Simulation summary

At the r2SCAN+rVV10 level, CoCO₂Br₂ (I-42d) shows a maximum altermagnetic spin splitting of 0.05 eV and an E(lowest non-altermagnetic order) − E(lowest altermagnetic order) of 12.1 meV per magnetic atom.

According to r2SCAN+rVV10, V2PO4N (Cc) has a maximum altermagnetic spin splitting of 0.21 eV, an average AM spin splitting of 0.036 eV and an E(lowest non-altermagnetic order) − E(lowest altermagnetic order) of 0.6 meV per magnetic atom.

At the r2SCAN level, CuO (cupric oxide) (Cccm) shows a maximum altermagnetic spin splitting of 0.59 eV, an average AM spin splitting of 0.166 eV and an E(lowest non-altermagnetic order) − E(lowest altermagnetic order) of 6.1 meV per magnetic atom.

At the r2SCAN+U level, MnGeCl₄ (Fdd2) shows a maximum altermagnetic spin splitting of 0.35 eV, an average AM spin splitting of 0.042 eV and an E(lowest non-altermagnetic order) − E(lowest altermagnetic order) of 3.0 meV per magnetic atom.